| Crystal | Space group | System | Functional | Remark | Result |
|---|---|---|---|---|---|
| Ni8Ir2Ge | C2/m | - | r²SCAN | - | bulk modulus 233 GPa |
| NdS<sub>2</sub>Tl | R-3m, no. 166 | (0001)-oriented surface | r2SCAN+rVV10 | may be polar | surface energy 0.89 J/m² |
| CoW | P6<sub>3</sub>/mmc, no. 194 | (10-10)-oriented surface, spin-restricted | PBEsol | - | work function 4.83 eV |
| Li5TaO5 | C2/m | Ge on Ta's site | r2SCAN, against HSE06's band edges | - | defect's acceptor level, above the valence-band top 1.59 eV; defect's deepest level, from the nearer band edge 1.59 eV |
| Li<sub>3</sub>Mn<sub>3</sub>NiO<sub>8</sub> | P-1, no. 2 | - | r2SCAN+U | the magnetic order is undecided | net magnetic moment 0.53 μB per atom |
| LaScSi<sub>3</sub> | Cmcm, no. 63 | (101)-oriented surface | r2SCAN+rVV10 | - | work function 3.75 eV |
| barite-type barium chromate | - | - | r²SCAN | - | net magnetic moment 0.00 μB per atom |
| O<sub>7</sub>Sc<sub>2</sub>Ti<sub>2</sub> | C2/m, no. 12 | (20-1)-oriented surface | r2SCAN+rVV10 | - | surface energy 1.24 J/m² |